Calculations on CaIrGaSn (space group Cmc2₁) with PET-OMAD-S (machine-learned potential) yield a ΔHf of -0.60 eV/atom. Calculations on eulytite-type BGO with r²SCAN yield a ΔHf of -1.60 eV/atom. Calculations on NbVMo3 (space group Cmcm) with r²SCAN+D3(BJ)-ATM yield a ΔHf of -0.10 eV/atom. With PBEsol+D3, we obtain for CdSnSb2 (space group I-42d) (remark: doubtful: it includes the strain energy of another functional's geometry) a ΔHf of 0.02 eV/atom. With HSE, we obtain for Ba₃PbCa₄Te₈ (space group I4/mmm) a ΔHf of -1.68 eV/atom. Calculations on D019 Fe₃Ge with GGA-PBEsol yield a ΔHf of -0.13 eV/atom. Calculations on RhCo₃ (space group P6₃/mmc) with GGA-PBEsol yield a ΔHf of 0.03 eV/atom. Calculations on TaIr4Al5 (space group P4/mmm) with r²SCAN yield a ΔHf of -0.89 eV/atom. With OFR2, we obtain for Y₆AgAuZn₄ (space group I4/mmm) a ΔHf of -0.46 eV/atom. Calculations on TiVMoCo (space group P4mm) with OFR2 (remark: doubtful: it includes the strain energy of another functional's geometry) yield a ΔHf of -0.16 eV/atom. Calculations on HfPtGe (space group Pnma) with r²SCAN yield a ΔHf of -0.96 eV/atom. With SevenNet-l3i5 (machine-learned potential), we obtain for SrNiGe2 (space group Cmcm) a ΔHf of -0.54 eV/atom. With PET-OMat-S (machine-learned potential), we obtain for Ca₃Au₃PSb₂ (space group P6̄2m) a ΔHf of -0.72 eV/atom. Calculations on Ti₆Sn₂Pt (space group P6̄2m) with HSE yield a ΔHf of -0.48 eV/atom. Calculations on MnFe6PtNi8 (space group I4mm) with BEEF-vdW (remark: doubtful: it includes the strain energy of another functional's geometry) yield a ΔHf of -0.05 eV/atom. Calculations on La₃SeO₃ (space group R3̄) with HSE yield a ΔHf of -3.16 eV/atom.